| Compound | Case | Method | Remark | Result |
|---|---|---|---|---|
| 4L GaS (AbbA/BccB/CbbC/BaaB) | stacking sequence read from the bottom up, capital letters denote anions | rev-vdW-DF2 | not checked against measurements | E_VBM − E_vac (top side) -5.932 eV; conduction band edge with respect to the vacuum level above the slab -4.190 eV |
| bilayer of GaSe-type Ga2SSe (S-Ga-Ga-Se from the bottom) on GaSe in AbbA CbbC stacking | atomic planes listed from the bottom, A/B/C for anions, layers strained to share one in-plane unit cell | HSE06 on r2SCAN+rVV10 geometries | not checked against measurements | energy of the top of the valence band measured from the vacuum level on the upper side, at 0.14 of the distance from Γ to K -5.931 eV; projected weight of the highest-energy valence band state on layer 1 from the bottom 63 %; projected weight of the highest-energy valence band state on layer 2 from the bottom 37 %; CBM at Γ vs. vacuum (top surface) -3.466 eV; layer 1 character of the conduction-band minimum (bottom layer = 1) 10 %; layer 2 character of the conduction-band minimum (bottom layer = 1) 90 % |
| bilayer of α-In2Se3-type Al2Te3 (fourfold side up) on α-In2Se3-type Al2Te3 (fourfold side down) in AbBcA BcAaB stacking | stacking sequence read from the bottom up, capital letters denote anions | DFT-LDA | not checked against measurements | E_VBM − E_vac (top side) -4.340 eV; conduction band edge with respect to the vacuum level above the slab -3.685 eV |
| PtSSe-on-PtS2 bilayer, AbC BcA stacked, with the PtSSe layer ordered Se-Pt-S upward | atomic planes listed from the bottom, A/B/C for anions, layers strained to share one in-plane unit cell | rev-vdW-DF2 | not checked against measurements | E_VBM − E_vac (top side) -6.444 eV; conduction band edge with respect to the vacuum level above the slab -5.435 eV |
| an antiparallel bilayer of CdCl2 on GaSe in AbbA CbA stacking | sites lettered from the bottom, anions in capitals, strained to a common lattice | HSE06 on r2SCAN+rVV10 geometries | not checked against measurements | energy of the top of the valence band measured from the vacuum level on the upper side, at 0.21 of the distance from Γ to K -6.208 eV; projected weight of the highest-energy valence band state on layer 1 from the bottom 97 %; projected weight of the highest-energy valence band state on layer 2 from the bottom 3 %; CBM at Γ vs. vacuum (top surface) -3.568 eV; layer 1 character of the conduction-band minimum (bottom layer = 1) 57 %; layer 2 character of the conduction-band minimum (bottom layer = 1) 43 % |
| an antiparallel bilayer of CdI2-type ZnBr2 on PtSe2 in AbC BaC stacking | sites lettered from the bottom, anions in capitals, strained to a common lattice | rev-vdW-DF2 | not checked against measurements | E_VBM − E_vac (top side) -5.747 eV; conduction band edge with respect to the vacuum level above the slab -4.405 eV |
| a 6-layer stack of WSe2 in AbA CaC BcB CaC AbA BcB stacking | sites lettered from the bottom, anions in capitals | r2SCAN+rVV10 | not checked against measurements | E_VBM(Γ) − E_vac (top side) -5.136 eV; projected weight of the highest-energy valence band state on layer 1 from the bottom 1 %; projected weight of the highest-energy valence band state on layer 2 from the bottom 5 %; projected weight of the highest-energy valence band state on layer 3 from the bottom 12 %; projected weight of the highest-energy valence band state on layer 4 from the bottom 29 %; projected weight of the highest-energy valence band state on layer 5 from the bottom 39 % |
| 4-layer GaSe stack with AbbA BaaB AbbA BaaB stacking | stacking sequence read from the bottom up, capital letters denote anions | rev-vdW-DF2 | not checked against measurements | E_VBM − E_vac (top side) -5.451 eV; conduction band edge with respect to the vacuum level above the slab -4.401 eV |
| bilayer MoSSe with the S–S interface (Se–Mo–S/S–Mo–Se) and AbA BcB stacking | compressive normal stress of 1 GPa across the layers, letters run bottom to top, capital letters denote anions | rev-vdW-DF2 with spin-orbit coupling | not checked against measurements | E_VBM(Γ) − E_vac (top side) -4.786 eV; projected weight of the highest-energy valence band state on layer 1 from the bottom 47 %; projected weight of the highest-energy valence band state on layer 2 from the bottom 53 %; conduction band minimum at 0.55 of the way along Γ–K relative to the top vacuum level -3.992 eV; layer 1 character of the conduction-band minimum (bottom layer = 1) 67 %; layer 2 character of the conduction-band minimum (bottom layer = 1) 33 % |
| bilayer with HfSe2 below and SnSSe above, AbC AcB stacking, SnSSe layered Se-Sn-S from the bottom | atomic planes listed from the bottom, A/B/C for anions, layers strained to share one in-plane unit cell | rev-vdW-DF2 | not checked against measurements | E_VBM − E_vac (top side) -6.007 eV; conduction band edge with respect to the vacuum level above the slab -5.645 eV |
| a bilayer of α-In2Se3-type In2S3 (fourfold side down) on α-In2Se3-type In2S3 (fourfold side up) in AcBbA BcCaB stacking | at +4% biaxial strain, sites lettered from the bottom, anions in capitals | rev-vdW-DF2 with spin-orbit coupling | not checked against measurements | E_v(K) vs. top-surface vacuum level -7.156 eV; projected weight of the highest-energy valence band state on layer 1 from the bottom 100 %; projected weight of the highest-energy valence band state on layer 2 from the bottom 0.00 %; CBM at Γ vs. vacuum (top surface) -6.519 eV; layer 1 character of the conduction-band minimum (bottom layer = 1) 43 %; layer 2 character of the conduction-band minimum (bottom layer = 1) 57 % |
| bilayer of MoSiGeN4 (N-Si-N-Mo-N-Ge-N from the bottom) on MoSi2N4 in AbBcBbA BcCaCcB stacking | atomic planes listed from the bottom, A/B/C for anions, layers strained to share one in-plane unit cell | optB86b-vdW | not checked against measurements | E_VBM − E_vac (top side) -5.866 eV; conduction band edge with respect to the vacuum level above the slab -4.469 eV |
| bilayer of GaSe-type GaInTe2 (Te-Ga-In-Te from the bottom) on GaSe-type GaInTe2 (Te-In-Ga-Te from the bottom) in AbbA BaaB stacking | stacking sequence read from the bottom up, capital letters denote anions | optB86b-vdW | not checked against measurements | E_VBM − E_vac (top side) -5.208 eV; conduction band edge with respect to the vacuum level above the slab -4.427 eV |
| a bilayer of BiTeI (Te-Bi-I from the bottom) in AbC AcB stacking | sites lettered from the bottom, anions in capitals | r2SCAN+rVV10 | not checked against measurements | energy of the top of the valence band measured from the vacuum level on the upper side, at 0.24 of the distance from Γ to K -6.147 eV; projected weight of the highest-energy valence band state on layer 1 from the bottom 6 %; projected weight of the highest-energy valence band state on layer 2 from the bottom 94 %; CBM at Γ vs. vacuum (top surface) -4.686 eV; layer 1 character of the conduction-band minimum (bottom layer = 1) 90 %; layer 2 character of the conduction-band minimum (bottom layer = 1) 10 % |
| AgAlP2Se6 monolayer with the CuInP2S6 prototype structure | relaxed from a polar starting point, upward polarization | HSE06 on r2SCAN+rVV10 geometries | not checked against measurements; it has no polar well | valence band maximum relative to the vacuum above (at M) -6.087 eV; CBM at Γ vs. vacuum (top surface) -3.624 eV |
| bilayer with PtSe2 below and PtSSe above, AbC BaC stacking, PtSSe layered S-Pt-Se from the bottom | atomic planes listed from the bottom, A/B/C for anions, layers strained to share one in-plane unit cell | HSE06 on r2SCAN+rVV10 geometries | not checked against measurements | energy of the top of the valence band measured from the vacuum level on the upper side, at 0.24 of the distance from Γ to K -5.267 eV; projected weight of the highest-energy valence band state on layer 1 from the bottom 61 %; projected weight of the highest-energy valence band state on layer 2 from the bottom 39 %; vacuum-aligned CBM (top-side vacuum, 0.50 of the way from Γ to M) -4.031 eV; layer 1 character of the conduction-band minimum (bottom layer = 1) 25 %; layer 2 character of the conduction-band minimum (bottom layer = 1) 75 % |
| an α-In2Se3-type monolayer of AlGaSe3 (Se-Al-Se-Ga-Se from the bottom) | the polar form is the one with its fourfold metal below, in the reversed form with its fourfold metal above, on the polar form's lattice | PBEsol with spin-orbit coupling | not checked against measurements | E_VBM(Γ) − E_vac (top side) -4.825 eV; CBM at Γ vs. vacuum (top surface) -3.693 eV |
| bilayer of GaSe-type GaInS2 (S-Ga-In-S from the bottom) on SnS2 in AbC AbbA stacking | atomic planes listed from the bottom, A/B/C for anions, layers strained to share one in-plane unit cell | DFT-LDA | not checked against measurements | E_VBM − E_vac (top side) -6.627 eV; conduction band edge with respect to the vacuum level above the slab -5.764 eV |
| 6L MoS2 (AbA BcB AbA BcB CaC BcB) | stacking sequence read from the bottom up, capital letters denote anions | DFT-LDA | not checked against measurements | E_VBM − E_vac (top side) -5.389 eV; conduction band edge with respect to the vacuum level above the slab -4.633 eV |
| bilayer of boron phosphide on MoSSe (S-Mo-Se from the bottom) in AbA Cb stacking | atomic planes listed from the bottom, A/B/C for anions, layers strained to share one in-plane unit cell | rev-vdW-DF2 | not checked against measurements | E_VBM − E_vac (top side) -5.141 eV; conduction band edge with respect to the vacuum level above the slab -4.441 eV |
| AbC BcA parallel bilayer, CdI2-type ZnBr2 on HfSe2 | atomic planes listed from the bottom, A/B/C for anions, layers strained to share one in-plane unit cell | rev-vdW-DF2 with spin-orbit coupling | not checked against measurements | E_VBM(Γ) − E_vac (top side) -5.429 eV; projected weight of the highest-energy valence band state on layer 1 from the bottom 100 %; projected weight of the highest-energy valence band state on layer 2 from the bottom 0.00 %; E_CBM at M w.r.t. the vacuum above the top surface -5.114 eV; layer 1 character of the conduction-band minimum (bottom layer = 1) 99 %; layer 2 character of the conduction-band minimum (bottom layer = 1) 1 % |
| bilayer of GaSe-type Ga2SSe (S-Ga-Ga-Se from the bottom) on SnS2 in AbC AccA stacking | atomic planes listed from the bottom, A/B/C for anions, layers strained to share one in-plane unit cell | rev-vdW-DF2 with spin-orbit coupling | not checked against measurements | energy of the top of the valence band measured from the vacuum level on the upper side, at 0.21 of the distance from Γ to K -5.970 eV; projected weight of the highest-energy valence band state on layer 1 from the bottom 11 %; projected weight of the highest-energy valence band state on layer 2 from the bottom 89 %; E_CBM at M w.r.t. the vacuum above the top surface -5.132 eV; layer 1 character of the conduction-band minimum (bottom layer = 1) 96 %; layer 2 character of the conduction-band minimum (bottom layer = 1) 4 % |
| monolayer boron phosphide on a polar monolayer of α-In2Se3-type Ga2Se3 | 2×2 on √3×√3 cells, rotated by 30°, the polar layer strained to fit, the polar layer's dipole away from boron phosphide, which lies on its sixfold side | HSE06 on r2SCAN+rVV10 geometries | not checked against measurements | minus the ionization energy referenced to the upper vacuum level, at K of the folded supercell zone -5.472 eV; projected weight of the highest-energy valence band state on layer 1 from the bottom 4 %; projected weight of the highest-energy valence band state on layer 2 from the bottom 96 %; conduction-band minimum relative to the vacuum above (M point, folded supercell BZ) -4.441 eV; layer 1 character of the conduction-band minimum (bottom layer = 1) 99 %; layer 2 character of the conduction-band minimum (bottom layer = 1) 1 % |
| AlGaS2Se monolayer (α-In2Se3 type, S-Al-Se-Ga-S bottom to top) | reversed state with the fourfold cation uppermost, in-plane lattice held at the polar value, polar state having the fourfold cation beneath | DFT (r2SCAN) | not checked against measurements | E_VBM − E_vac (top side) -5.200 eV; conduction band edge with respect to the vacuum level above the slab -3.528 eV |
| bilayer CaCl2 of CdI2 type with parallel layers in AbC/BcA stacking | stacking sequence read from the bottom up, capital letters denote anions | optB86b-vdW | not checked against measurements | E_VBM − E_vac (top side) -8.145 eV; conduction band edge with respect to the vacuum level above the slab -2.675 eV |
| a bilayer of ZrSSe (S-Zr-Se from the bottom) on SnSe2 in AbC BcA stacking | sites lettered from the bottom, anions in capitals, strained to a common lattice | rev-vdW-DF2 with spin-orbit coupling | not checked against measurements | E_VBM(Γ) − E_vac (top side) -5.907 eV; projected weight of the highest-energy valence band state on layer 1 from the bottom 94 %; projected weight of the highest-energy valence band state on layer 2 from the bottom 6 %; E_CBM at M w.r.t. the vacuum above the top surface -5.515 eV; layer 1 character of the conduction-band minimum (bottom layer = 1) 54 %; layer 2 character of the conduction-band minimum (bottom layer = 1) 46 % |
| single-layer GaSe-structured InS atop a polar single layer of α-In2Se3-structured Ga2Se3 | 1×1 on 1×1, polar layer strained to fit, P away from GaSe-type InS on its sixfold side | rev-vdW-DF2 | not checked against measurements | E_VBM − E_vac (top side) -6.273 eV; conduction band edge with respect to the vacuum level above the slab -5.458 eV |
| bilayer of H-MoSeTe (Se-Mo-Te from the bottom) on H-MoSeTe (Te-Mo-Se from the bottom) in AbA CbC stacking | stacking sequence read from the bottom up, capital letters denote anions | r2SCAN+rVV10 | not checked against measurements | E_VBM(Γ) − E_vac (top side) -4.360 eV; projected weight of the highest-energy valence band state on layer 1 from the bottom 50 %; projected weight of the highest-energy valence band state on layer 2 from the bottom 50 %; CBM energy at the K point referenced to the top-surface vacuum level -3.580 eV; layer 1 character of the conduction-band minimum (bottom layer = 1) 50 %; layer 2 character of the conduction-band minimum (bottom layer = 1) 50 % |
| a 5-layer stack of InSe in AbbA BccB AbbA BccB CaaC stacking | sites lettered from the bottom, anions in capitals | HSE06 on r2SCAN+rVV10 geometries | not checked against measurements | VBM energy at 0.09 of the Γ→M path referenced to the vacuum level above -5.874 eV; projected weight of the highest-energy valence band state on layer 1 from the bottom 9 %; projected weight of the highest-energy valence band state on layer 2 from the bottom 24 %; projected weight of the highest-energy valence band state on layer 3 from the bottom 33 %; projected weight of the highest-energy valence band state on layer 4 from the bottom 25 %; projected weight of the highest-energy valence band state on layer 5 from the bottom 9 % |
| an α-In2Se3-type monolayer of Al2S2Se (S-Al-S-Al-Se from the bottom) | relaxed from a polar start, fourfold metal below and sixfold above | HSE06 on r2SCAN+rVV10 geometries | not checked against measurements | E_VBM(Γ) − E_vac (top side) -6.888 eV; E_CBM at M w.r.t. the vacuum above the top surface -4.978 eV |
| 5-layer stack of H-MoTe2 in AbA BcB CaC BcB AbA stacking | stacking sequence read from the bottom up, capital letters denote anions | DFT-LDA | not checked against measurements | E_VBM − E_vac (top side) -4.901 eV; conduction band edge with respect to the vacuum level above the slab -4.141 eV |
| vertically stacked bilayer of ZrSSe over HfSe2 (ZrSSe ordered Se-Zr-S from below) in AbC AbC stacking | atomic planes listed from the bottom, A/B/C for anions, layers strained to share one in-plane unit cell | r2SCAN+rVV10 | not checked against measurements | E_VBM(Γ) − E_vac (top side) -5.858 eV; projected weight of the highest-energy valence band state on layer 1 from the bottom 99 %; projected weight of the highest-energy valence band state on layer 2 from the bottom 1 %; E_CBM at M w.r.t. the vacuum above the top surface -5.139 eV; layer 1 character of the conduction-band minimum (bottom layer = 1) 4 %; layer 2 character of the conduction-band minimum (bottom layer = 1) 96 % |